Calculated properties

MoOBr4 adsorbed on Mo(110) by r²SCAN+rVV10//rev-vdW-DF2 (remark: the same calculation in rev-vdW-DF2 missed its lab check on binding energies; some starts fell apart, so it may be short-lived) -> harmonic free energy of adsorption at 10 Pa and 200 °C -5.84 eV, harmonic free energy of adsorption at 10 Pa and 300 °C -5.56 eV, harmonic free energy of adsorption at 10 Pa and 400 °C -5.29 eV
H₂S adsorbed on a bare GaN(10-10) slab, coverage 1.01 per nm², reacted: split into SH (on Ga) and H (on N), 1 S-H bond opened by r²SCAN+rVV10 (remark: not checked against measurements) -> ΔE_ads, reactive, from the gas phase (exothermic < 0) -2.77 eV
interstitial O in amorphous In-Ga-Zn-O with an In:Ga:Zn atomic ratio of 1:3:2, site of a peroxide dumbbell at defect charge 0, one O lying 1.87 Å from Ga and 2.05 Å from Zn, its partner 2.07 Å from Zn and 2.14 Å from In by HISS (remark: a learned potential made the glass; not checked against measurements, and a related check on crystals missed; a single hole may be bound too weakly; one site in one model; a lower form of another sort isn't counted) -> effective two-electron correlation energy (U_eff) -1.51 eV
bare copper(111), HfCl4 adsorbed on a full inhibitor layer of butanethiol (bound by BuSH → C4H9S* + ½ H2; 6.1 per nm²), supercell area 1.48 nm², p_gas = 10 Pa by transition-state theory on optB88-vdW//r²SCAN+rVV10 (remark: not checked against measurements; with estimated vibrations) -> common logarithm of the fraction of sites occupied by the intact molecule at equilibrium at 250 °C, disregarding reactions -9.2
Si0.5Ge0.5(100)-(2×1), with one H on each dimer atom, etch step (*Si)2SiH2 + H(g) → (*Si)SiH3 + *Si• (H• breaking the Si-Si back bond; once the site has reacted with 1 H2), at a site with one Si that starts bonded to H at 1.49, H at 1.49, Si at 2.35 and Si at 2.35 Å, whose 2.35 Å bond breaks, 1.22 nm² cell by r²SCAN+rVV10 (remark: one random arrangement of the alloy) -> Si–H distance of the newly created bond at the product geometry 1.49 Å
carbon [Fd-3m, No. 227], Pd substitutional, 1 × 10²⁰ cm⁻³ defects in the +1 charge state, 1 unpaired electron each, excluding scattering by free carriers by r²SCAN + T-matrix and Boltzmann transport (remark: this method missed its lab check on dopants that give free carriers; leaves out scattering by the defect's spin or reorientation; rough, as its spin state depends on the k-points) -> κ_L (300 K, defect mass perturbation only) 539 W/(m·K), lattice thermal conductivity at 300 K with defect scattering from force-constant changes only 495 W/(m·K)
glassy InGaZnO₄, H atom (neighbours Zn at 1.63 Å (which has 2 O), Zn at 1.65 Å (4 O); nearest O at 2.68 and 2.74 Å) at an O vacancy holding two H (charge 0; as two H on metals; the missing O was bonded to 1 Ga and 2 Zn; nearest metals Zn at 1.5 Å, Zn at 2.7 Å, Zn at 2.8 Å, Zn at 3.5 Å and Ga at 3.5 Å) by LAK on r²SCAN geometries (remark: such values missed their lab check, which had only other elements; a learned potential made the glass; the structure isn't a minimum in HSE06; includes a lasting rearrangement of the glass) -> ²H QCC (C_Q) 0.105 MHz, η_Q 0.02
Rh(111) with subsurface interstitial Si, 1.8 × 10¹⁴ Si atoms/cm², most stable position in the 2.15–4.3 Å depth range by rev-vdW-DF2 (remark: metastable, as a structure with a displaced host atom lies lower) -> lowest of the three vibrational frequencies of Si (host atoms fixed) 453 cm-1, wavenumber ν̃ of the second highest of three localised silicon vibrations in a static lattice 455 cm-1, highest of the three vibrational frequencies of Si (host atoms fixed) 507 cm-1
amorphous TiO2 with 4.1 OH per nm², reaction O-H* + MoO2(acac)2 → O-MoO2(acac)* + Hacac (MoO2(acac)2 = bis(acetylacetonato)dioxomolybdenum), 1.46 nm² cell by r²SCAN+rVV10 (remark: not checked against measurements; one patch of a glass that a learned potential made) -> energy of the adsorbed products relative to the separated reactants -1.65 eV, energy of the separated products relative to the separated reactants -0.73 eV, reaction energy from the separated reactants to the separated products, with the surface annealed -1.31 eV, E_des of the gaseous product 0.91 eV
clean TiN(100) surface, tetrakis(dimethylamido)molybdenum adsorbed on a full inhibitor layer of bis(dimethylamino)dimethylsilane (bound by SiMe2(NMe2)2 → SiC4H12N* + C2H6N*; 1.1 per nm²), less one molecule per cell,, cell footprint 1.78 nm² by r²SCAN+rVV10 (remark: not checked against measurements) -> adsorption energy for molecular (undissociated) adsorption, negative if favourable -3.21 eV
interstitial Zn atom in organosilicate glass (SiCOH) with CH3:Si = 1:1, averaged over cells with only the lowest-energy site of each counted by r2SCAN meta-GGA (remark: not checked against measurements; the glass is a bond-switching model) -> (2+/0) charge transition level above the VBM 1.81 eV
β-LiSn, crystal structure from r2SCAN by LAK + Boltzmann transport with a constant relaxation time (remark: the same calculation in r2SCAN missed its lab check on Hall coefficients for a constant mean free path) -> ordinary Hall coefficient R_0 at 295 K in a weak field parallel to a (negative for electron-like carriers) 7.65 ×10⁻¹⁰ m³/C, low-field ordinary Hall coefficient R_H at 295 K for B ∥ c 3.06 ×10⁻¹⁰ m³/C, ordinary ⟨R_H⟩ (295 K, B → 0, orientation average) 6.12 ×10⁻¹⁰ m³/C
Al3 Ru2 [I4/mmm, No. 139], Clᵢ migration, fast-diffusion direction, parallel to the (001) plane by RPBE + harmonic transition-state theory on rescaled r²SCAN geometries and vibrations (remark: not checked against measurements; most of the impurity would be trapped at vacancies, so a measured diffusivity would be lower; reaching this path from the most stable site may cost more) -> log10 diffusivity (m²/s, T = 100 °C) -25.9, log10 diffusivity (m²/s, T = 400 °C) -17.2, log10 diffusivity (m²/s, T = 800 °C) -13.1, activation energy for diffusion from the Arrhenius slope at 400 °C 1.45 eV, log10 of the diffusion pre-exponential factor D_0 (m²/s) at 400 °C -6.3
SiCl₂OH_ads → SiClOH_ads + Cl_ads on silicon-terminated tetragonal MoSi₂(112) by harmonic transition-state theory on rev-vdW-DF2 (remark: this method missed its lab check on barriers; the saddle has no imaginary mode on a rigid slab) -> log10(k_1/s⁻¹), forward step, T = 200 °C 11.1, log10(k_1/s⁻¹), forward step, T = 300 °C 11.4, log10(k_1/s⁻¹), forward step, T = 400 °C 11.6, common logarithm of the rate constant of the back reaction in s⁻¹ per site, at 300 °C and unit coverages 8.7
decomposition of surface-bound BH₃ to surface-bound BH₂ and hydrogen adatom on Ru(10-15) by optB88-vdW//rev-vdW-DF2 (remark: not checked against measurements) -> reaction energy relative to isolated adsorbed species, without coadsorbate interactions -0.43 eV
bare tungsten(110), reaction Hf(NMe2)4 → Hf(NMe2)3* + NMe2* (Hf(NMe2)4 = tetrakis(dimethylamido)hafnium) at a full inhibitor layer of bis(dimethylamino)dimethylsilane (bound by SiMe2(NMe2)2 → SiC4H12N* + C2H6N*; 1.3 per nm²), cell footprint 1.48 nm² by rev-vdW-DF2//r²SCAN+rVV10 (remark: not checked against measurements; the inhibitors move aside, over an unknown barrier) -> energy of the adsorbed products relative to the separated reactants 1.17 eV
a 5-layer stack of MoS2 in AbA BcB CbC AcA CbC stacking, sites lettered from the bottom, anions in capitals by rev-vdW-DF2 (remark: not checked against measurements) -> Δz between the facing atomic planes of layers 1 and 2 (bottom layer = 1) 3.018 Å, Δz between the facing atomic planes of layers 2 and 3 (bottom layer = 1) 3.040 Å, Δz between the facing atomic planes of layers 3 and 4 (bottom layer = 1) 3.018 Å, Δz between the facing atomic planes of layers 4 and 5 (bottom layer = 1) 3.019 Å
Al3 La1 Pd2 [P6/mmm, No. 191], crystal structure from r2SCAN by r²SCAN+SOC + Boltzmann transport with a constant mean free path (remark: not checked against measurements) -> [ρ(B) − ρ(0)]/ρ(0) (orbital, B ⊥ J, mean of three axes, Bλ = 100 T nm) 3.4 %, [ρ(B) − ρ(0)]/ρ(0) (orbital, B ⊥ J, mean of three axes, Bλ = 1000 T nm) 66 %, orbital Δρ_∥/ρ_0 averaged over three axes at Bℓ = 100 T·nm 1.3 %, orbital Δρ_∥/ρ_0 averaged over three axes at Bℓ = 1000 T·nm 19 %
CH₃-functionalized a-SiO₂ with 4.1 Si-CH₃ sites per nm², reacted O3 (split into CH3O (with CH3 from the slab, with no bond to the surface) and O2 (on C and Si)), adsorbed at a surface density of 0.69 × 10¹⁴ per cm² by r²SCAN on r²SCAN+rVV10 geometries (remark: one small patch, and a learned potential made the glass; other products may be lower) -> change in vacuum level on adsorption (after minus before) 0.42 eV
gas-phase dissociative electron attachment e⁻ + AlCl(NHtBu) → AlCl⁻ + NHtBu by ωB97M-V//ωB97X-D3(BJ) (remark: not checked against measurements) -> thermochemical onset at 0 K 2.02 eV
decomposition of surface-bound Al(CH₃)Cl₂ to surface-bound Al(CH₃)Cl and chlorine adatom on Co(0001) by r²SCAN+rVV10//rev-vdW-DF2 (remark: the same calculation in rev-vdW-DF2 missed its lab check; an earlier saddle may be higher; a reactant or product has no intact minimum; further bonds break past the saddle) -> energy of the activated complex relative to the reactant in the gas phase -2.05 eV
gaseous SiMe3(StBu), name: (tert-butanethiolato)trimethylsilane by PBE0-D3(BJ)//ωB97X-D3(BJ) (remark: not checked against measurements) -> VIE 8.23 eV, ionization energy (adiabatic) 7.95 eV, adiabatic electron affinity (anion is a weakly bound complex of fragments) 0.12 eV, vertical detachment energy of the anion (weakly bound fragments) 2.78 eV
alpha-quartz germanium oxide [P3₁21, No. 152], B on the Ge site, charge +1, spin 1, about C1 symmetry, nucleus: O with 1 B at 1.38 Å and 1 Ge at 1.76 Å, 2.38 Å from the atom with the most spin by HSE06 hybrid DFT (remark: a lower, rearranged state exists) -> isotropic hyperfine interaction with the oxygen-17 nucleus -6.22 MHz, ¹⁷O dipolar hyperfine coupling T (A∥ = a_iso + 2T) 3.23 MHz, ¹⁷O quadrupolar coupling constant C_Q -7.20 MHz, quadrupolar asymmetry parameter η_Q 0.46, Voronoi spin population of the atom 0.076 electrons, local s-channel spin population (PAW-sphere projection) 0.002 electrons
gaseous RhI(CO)2, name: dicarbonyliodorhodium by ωB97M-V//ωB97X-D3(BJ) -> iodine 5p content of the orbital vacated by vertical electron removal 84 %, rhodium 4d content of the orbital vacated by vertical electron removal 11 %, r_rms (ionized orbital, vertical ionization) 1.9 Å
amorphous In-Ga-O with In:Ga = 1:5, Ga atom (bonded to 4 O; 3.60 Å from the defect) at an O vacancy (charge 0; the missing O was bonded to 3 Ga; nearest metals Ga at 1.4 Å, Ga at 1.5 Å, Ga at 2.3 Å, Ga at 2.7 Å and Ga at 3.4 Å) by r2SCAN meta-GGA (remark: such values missed their lab check; a learned potential made the glass; includes a lasting rearrangement of the glass) -> NQCC C_Q for Ga-71 -15.3 MHz, η_Q 0.37
amorphous multicomponent oxide with In, Ga and Zn cations in a mole ratio of 1:4:1, O vacancy (charge +1; the missing O was bonded to 1 In and 1 Ga; nearest metals Ga at 1.9 Å, In at 1.9 Å, Ga at 2.7 Å, Zn at 3.0 Å and Ga at 3.6 Å) by HSE06 on r²SCAN geometries (remark: not checked against measurements; a learned potential made the glass; this form is never the stable one in HSE06) -> RMS field spread σ_B of the whole In, Ga and H EPR hyperfine pattern about its center of gravity 194.0 mT, RMS field spread σ_B of the whole In, Ga and H EPR hyperfine pattern about its center of gravity (largest single-nucleus contribution excluded) 50.8 mT, spin participation ratio (as a fraction of a cell of about 170 atoms) 0.041
hexagonal boron nitride, Rh on the B site by HSE06 hybrid DFT (remark: a charge may not be stable) -> lowest stable charge state -3 e
hydrolytic Si–O bond scission by water alone in aqueous Si(OH)₃-OAl(OH)₂(H₂O) (a molecular model of aluminum silicate), in neat water with 3 additional explicit waters, associative route by LC-ωPBE-D3(BJ)/SMD//B3LYP-D4 (remark: this method missed its lab check; the change with temperature is unreliable; the metal has fewer neighbors than in many solids, so may react far more easily than its film; the metal may hold too few waters; forms with a further bridge, which can be much lower, were left out) -> base-10 logarithm of the per-bond Eyring rate (s⁻¹) in neat water at 80 °C 0.9, base-10 logarithm of the per-bond Eyring rate (s⁻¹) in neat water at 160 °C 2.0
wurtzite-structure AlN with 8.33% of its cation sites occupied by La, (0001) layer, +2% biaxial strain, one quasi-random Al₄₄La₄N₄₈ structure, lowest polarization-inversion path found with no constraint on the path, 48 formula units by r²SCAN+rVV10 (remark: not checked against measurements) -> transition-state energy for polarization switching, relative to the initial polar state 58.8 meV per formula unit
gaseous Si(allyl)H3, name: (allyl)silane by ωB97M-V//ωB97X-D3(BJ) -> carbon 2p content of the orbital vacated by vertical electron removal 86 %, silicon 3p content of the orbital vacated by vertical electron removal 6 %, hydrogen 1s content of the orbital vacated by vertical electron removal 6 %, r_rms (ionized orbital, vertical ionization) 1.7 Å
tetragonal BaTiO3 [P4mm], Co on Ba's site by HSE06 hybrid DFT (remark: the perfect host is probably unstable at 0 K; this method missed its lab check on levels) -> no-phonon line energy for electron trapping by the defect in charge state +1 1.79 eV, lattice relaxation energy for electron capture by the +1 charge state 1.73 eV, average phonon energy for electron capture in charge state +1 71 meV, Huang–Rhys factor S (lower bound, electron capture, q = +1) 24.3, classical barrier height E_b for radiationless electron capture at defect charge +1 0.00 eV
interstitial H in amorphous In-Ga-Zn-O with an In:Ga:Zn atomic ratio of 4:1:1 by r2SCAN meta-GGA (remark: a learned potential made the glass; not checked against measurements; the RPA puts such levels lower in energy) -> site-to-site spread (1σ) in the (+1/-1) defect level with only the hydride included in charge state -1 0.14 eV